Task: estimate the r²SCAN result for Co₄Ga₃Ge(110) surface (space group P4/mmm, #123) (terminated by Co₄Ga₃Ge over Co₄Ga₃Ge).
Answer: Δz of surface Co (positive away from the slab center) -0.04 Å, Δz of surface Ga (positive away from the slab center) 0.08 Å and Δz of surface Ge (positive away from the slab center) 0.16 Å

Q: What does r²SCAN+rVV10 give for the (001) surface of Rb2PuO2Cl4 (space group C2/m) (ending in Rb over O)?
A: The γ_surf is 0.19 J/m2.